1. GaAl$_{2}$N$_{2}$P (P2$_{1}$): DD-r2SCANH calculated minimum direct band gap 4.164 eV
2. InGa$_{6}$As$_{5}$Sb$_{2}$ (Imm2), (001) in-plane biaxial strain of +2%: HSEsol calculated minimum direct band gap 0.524 eV, E$_{strained}$ − E$_{unstrained}$ 6.544 meV atom⁻¹, average in-plane stress (σ$_{xx}$ + σ$_{yy}$)/2 (tensile > 0) 2.079 GPa
3. CaGeBr4 (C2/m): RS-DDH calculated minimum direct band gap 4.271 eV
4. Ga2NP (Pmm2): HSE calculated minimum direct band gap 0.235 eV
5. Al$_{6}$P$_{2}$AsSb$_{3}$ (P3m1): HISS+SOC calculated minimum direct band gap 1.205 eV, directionally averaged hole effective mass (harmonic mean) 0.261 m_e
6. KRhO$_{2}$ (Fd-3m): LDA calculated minimum direct band gap 1.342 eV
7. CsNaS (R-3m): DSH calculated minimum direct band gap 4.465 eV
8. tetragonal barium peroxide, [001], [110] shear strain component = +1.2%: PBEsol0 calculated minimum direct band gap 4.440 eV
9. Ca$_{3}$NSb (P6$_{3}$/mmc): HSE calculated minimum direct band gap 1.526 eV
10. NaGaAs (C2/m), (001) in-plane biaxial strain of -1%: BEEF-vdW (remark: doubtful: the gap is so narrow that the bands may be crossed or inverted) calculated minimum direct band gap 0.299 eV
11. Sc$_{7}$InO$_{12}$ (Pm): r2SCAN0 calculated minimum direct band gap 5.396 eV
12. ZnCd$_{3}$Te$_{4}$ (R3m): LDA calculated minimum direct band gap 0.408 eV
13. GaAl5P3As3 (Pmm2), on the lattice of GaAl5P3Sb3: SCAN0 calculated minimum direct band gap 2.839 eV
14. SnPb$_{3}$O$_{4}$ (I4mm): HSE calculated minimum direct band gap 2.629 eV
15. CsSiS$_{3}$ (P-1), -0.75% uniaxial deformation along [100]: GLLB-SC calculated minimum direct band gap 4.264 eV
16. Sc$_{4}$In$_{3}$N$_{7}$ (R3m): HSE calculated minimum direct band gap 2.484 eV
17. Ba$_{5}$Se$_{4}$Te (Immm): evGW@r2SCAN calculated minimum direct band gap 3.380 eV
18. AgLi$_{2}$LaP$_{2}$ (P-3m1), +3% uniaxial deformation along [0001]: LDA (remark: doubtful: the gap is so narrow that the bands may be crossed or inverted) calculated minimum direct band gap 0.138 eV
19. Al$_{2}$GeS (I-42d): HSE calculated minimum direct band gap 2.129 eV
20. chalcopyrite-type CuPN$_{2}$, +0.8% uniaxial deformation along [001]: HSE calculated minimum direct band gap 3.796 eV
21. YAuTe$_{2}$ (R-3m): GW (G0W0 from HSE06) calculated minimum direct band gap 2.733 eV
22. Sn$_{3}$S$_{2}$Se$_{4}$ (P-3m1): rVV10 calculated minimum direct band gap 0.546 eV
23. Al$_{5}$AsSb$_{4}$ (R3m): r²SCAN calculated minimum direct band gap 0.830 eV
24. Cs$_{2}$InScS$_{4}$ (P-3m1), at the lattice parameters of Rb$_{2}$InScS$_{4}$: r2SCAN0 calculated minimum direct band gap 4.102 eV
25. InAuI$_{2}$ (C2/m), -0.5% uniaxial deformation along [100]: LMBJ calculated minimum direct band gap 1.418 eV
26. indium sulphide (Imm2), -1% uniaxial deformation along [100]: HSE12 calculated minimum direct band gap 2.276 eV [experiment: unstrained In2S3 (β, I41/amd): smallest direct gap = 2.03 eV (300 K, optical)]
27. Cd$_{2}$HgZnSTe$_{3}$ (Amm2): r2SCANh+SOC calculated minimum direct band gap 0.498 eV
28. Si2CN4 (Aea2), +0.5% biaxial strain in the (001) plane: r2SCAN+D4 calculated minimum direct band gap 4.951 eV
29. Al$_{5}$As$_{2}$P$_{3}$ (R3m), (0001) in-plane biaxial strain of -1.5%: DD-r2SCANH calculated minimum direct band gap 3.256 eV
30. Pb3Zr2HfO9 (P3m1): mBEEF calculated minimum direct band gap 3.630 eV
31. MgHgCdS$_{3}$ (Imm2), at the lattice parameters of MgHgZnS$_{3}$: HISS+SOC calculated minimum direct band gap 2.645 eV
32. Ag$_{2}$AlBO$_{4}$ (I-4): GGA-PBEsol calculated minimum direct band gap 1.097 eV